Task: estimate the r2SCAN+U result for trigonal BaFeRhO$_6$ in P312.
Answer: stiffness matrix element C$_{11}$ 192 GPa, stiffness matrix element C$_{12}$ 95.3 GPa, stiffness matrix element C$_{13}$ 57.1 GPa, stiffness matrix element C$_{33}$ 113 GPa, stiffness matrix element C$_{44}$ 34.3 GPa and stiffness matrix element C$_{15}$ -16.3 GPa